DFT results

Si2CGe(11-20) surface (space group #156), 8.6 Å thick
functional: DFT-PBE
DOS near E_F (about ±0.2 eV): 0.190 states/eV per atom

TaFeP (space group Pnma), (001) surface, 3.4 Å film
functional: DFT-PBEsol
remark: doubtful
DOS near E_F (about ±0.2 eV): 1.212 states/eV per atom

NbSe2 (space group #194)
functional: PBE+D3(BJ)
DOS near E_F (about ±0.2 eV): 0.918 states/eV per atom

C54 TiSi2(001) surface, 10.6 Å thick
functional: DFT-PBEsol
DOS near E_F (about ±0.2 eV): 0.560 states/eV per atom

PtAg (space group P-6m2)
functional: DFT-PBE
DOS near E_F (about ±0.2 eV): 0.427 states/eV per atom
⟨v_F⟩: 8.311 10⁵ m/s

ThNiIn (space group #189)
functional: DFT-PBEsol
DOS near E_F (about ±0.2 eV): 0.558 states/eV per atom

diamond cubic Sn(111) surface, 18.8 Å film with H-terminated surfaces
functional: DFT-PBE
remark: doubtful
DOS near E_F (about ±0.2 eV): 0.024 states/eV per atom

ZrVWC2(11-20) surface (space group #160), 4.6 Å thick
functional: DFT-PBEsol
DOS near E_F (about ±0.2 eV): 0.546 states/eV per atom

HfTiSi4 (space group Amm2), (010) surface, 3.6 Å film
functional: RPBE
DOS near E_F (about ±0.2 eV): 0.928 states/eV per atom

NiCu2Al4 (space group R3m), (11-20) surface, 4.1 Å film
functional: r²SCAN+rVV10
remark: doubtful
DOS near E_F (about ±0.2 eV): 0.684 states/eV per atom

FeSb2, (001)-oriented film, t ≈ 8 Å, outermost Fe atoms replaced with Ni
functional: DFT-PBE
DOS near E_F (about ±0.2 eV): 0.886 states/eV per atom
near-E_F spin polarization: -33.54 %
largest local spin magnetic moment μ_spin: 1.575 Bohr magnetons

AgCu (space group #12)
functional: DFT-PBEsol
DOS near E_F (about ±0.2 eV): 0.294 states/eV per atom
⟨v_F⟩: 9.924 10⁵ m/s